crystal, symmetry, theory, remark, computed offset of the absorption onset above the band gap [eV], direct absorption onset at α = 10 μm⁻¹ [eV], direct absorption coefficient at 589 nm [per μm], maximum theoretical PV efficiency for a 0.5-micrometer-thick absorber (direct absorption only) [%]
PuYNa₂O₄, P2/m, r2SCAN shifted to the HSE06 gap, -, 0.02, 3.39, 0.00, 7.6
ScAgBaSe₃, P2₁/m, r2SCAN+rVV10 shifted to the HSE06 gap, -, 0.64, 2.86, 1.1, 16.6
NpTl₂LiSe₄, P2/m, r2SCAN+rVV10 shifted to the HSE06 gap, -, 0.27, 1.02, 20, 8.8
vanadium(IV) chloride (VCl₄), P-1, r2SCAN+U+rVV10 shifted to the HSE06 gap, -, 0.15, 3.34, 0.00, 10.5
IrGaCa₂O₆, P2₁/c, r2SCAN shifted to the HSE06 gap, -, 0.08, 1.62, 28, 28.0
OsSrO₃, C2/m, r2SCAN shifted to the HSE06 gap, -, 0.09, 2.39, 0.00, 14.7
Ca₂PF, Pmmn, r2SCAN shifted to the HSE06 gap, -, 0.02, 3.00, 3.8, 24.0
Y₂ErHoN₄, P2/m, r2SCAN shifted to the HSE06 gap, 4f levels left out, 0.38, 1.54, 19, 21.9
PaPbRbS₄, Imma, r2SCAN+rVV10 shifted to the HSE06 gap, -, 0.66, 3.15, 0.00, 7.5
Mn₈Ca₅Sr₃O₂₄, P4/mmm, r2SCAN+U shifted to the HSE06 gap, -, 0.33, 2.62, 0.00, 12.3
BiInNi₂Ti₂, I-42d, r2SCAN shifted to the HSE06 gap + spin-orbit coupling, -, 0.38, 1.21, 66, 12.0
Hg₂AsCl₂, C2/m, r2SCAN+rVV10 shifted to the HSE06 gap, -, 0.62, 3.18, 0.00, 5.3
MgCa₂N₂, P2₁/c, r2SCAN shifted to the HSE06 gap, -, 0.27, 3.50, 0.00, 10.1
Th₂CeBa₃P₆, C2/m, r2SCAN+rVV10 shifted to the HSE06 gap, -, 0.19, 1.19, 27, 24.0
NiP₂O₇, R-3, r2SCAN+U shifted to the HSE06 gap, -, 0.13, 2.81, 0.00, 7.6
YCeO₂S, P3m1, r2SCAN shifted to the HSE06 gap, -, 0.03, 2.78, 0.00, 8.4
AuLaBaSe₃, P2₁/m, r2SCAN+rVV10 shifted to the HSE06 gap, -, 0.13, 3.03, 4.5, 26.1
AuBiOSe, P2₁, r2SCAN shifted to the HSE06 gap, -, 0.14, 2.55, 1.8, 21.6
V₂InCs₃Cl₉, C2/m, r2SCAN+U+rVV10 shifted to the HSE06 gap, -, 0.01, 0.94, 0.00, 11.4
C₂₃H₁₄N₂, P2₁, r2SCAN+rVV10 shifted to the HSE06 gap, -, 0.12, 2.63, 0.00, 9.0
V₃O₅F, P2/m, r2SCAN+U shifted to the HSE06 gap, -, 0.25, 1.65, 39, 24.6
BeLiSb, P6₃mc, r2SCAN shifted to the HSE06 gap, -, 0.56, 2.84, 3.4, 16.5
TmHoNa₂Se₄, P2/m, r2SCAN+rVV10 shifted to the HSE06 gap, 4f levels left out, 1.00, 3.73, 0.00, 0.7
CdTlSF, R-3m, r2SCAN+rVV10 shifted to the HSE06 gap, -, 0.09, 3.69, 0.00, 12.3